Computed values

Within MACE-MPA-0 (machine-learned potential), tetragonal TaNbAl6 (space group P4/mmm) (under biaxial strain of -1% in the (001) plane) is found to have a strain energy per atom of 3.864 meV/atom and a direction-averaged in-plane stress σip (positive for tension) of -4.136 GPa.
ZrGe2SiO8 (space group Cmm2) was studied in LDA, where its incompressibility equals 252 GPa.